formula; symmetry; system; functional; median mean free path of heat carriers [nm]; κ-weighted median phonon speed [km/s]; median τ of heat-carrying phonons [ps]
WCu2Se4; I-42m; at 300 K; r2SCAN+rVV10; 50; 1.6; 26
BiYRb2Se4; P2/m; at 600 K; r2SCAN+rVV10; 8.3; 1.7; 4.5